{"formula": "HfSn2S4Se2", "sg": "C2/m", "xc": "LDA", "remark": "doubtful: it includes the strain energy of another functional's geometry", "formation enthalpy [eV per atom]": -0.8}
{"formula": "TiW2NiSi4", "sg": "Pm", "xc": "PBEsol", "formation enthalpy [eV per atom]": -0.3}
{"formula": "Pd4Ag5", "sg": "Immm", "xc": "r2SCAN", "distance from silver to the furthest atom in its first coordination sphere [Å]": 2.889}
{"formula": "Fe3Co2", "sg": "P-3m1", "xc": "r2SCAN", "remark": "doubtful: it includes the strain energy of another functional's geometry", "formation enthalpy [eV per atom]": 0.2}
{"formula": "InV4NiSe8", "sg": "F-43m", "xc": "PBEsol+DMFT", "maximum dynamically screened moment of a d shell in the paramagnetic state [μB]": 1.242, "max. instantaneous d moment [μB]": 2.173, "m*/m_band": 2.755}
{"formula": "CsTiS2", "sg": "R3m", "xc": "r²SCAN+rVV10", "average volume per atom [Å³/atom]": 23}
{"formula": "Zn2HgS2Te", "sg": "Imm2", "xc": "Stillinger-Weber (force field)", "remark": "without LO-TO splitting", "highest phonon wavenumber at q = 0 (without LO–TO splitting) [cm^-1]": 444}
{"formula": "MgPbP2", "sg": "I-42d", "case": "+2.4% uniaxial strain along [001], other dimensions held", "xc": "PBEsol", "average electron effective mass [m_0]": 0.05}